With DFT-LDA, we obtain for cation–anion codoped Pca2₁ Hf$_{0.5}$Zr$_{0.5}$O$_{2}$ (Y on 6.25% of cation sites, H on 3.12% of anion sites) (stress-free, Hf$_{15}$Zr$_{15}$Y$_{2}$O$_{62}$H$_{2}$ SQS supercell, one configuration) a mean static relative permittivity at constant strain of 22.6, a static dielectric constant along the long a axis at fixed strain of 19.7, an ε$_{22}$(0), electronic plus ionic, at fixed strain of 24.2 and a clamped static relative permittivity along the polar axis c of 23.9.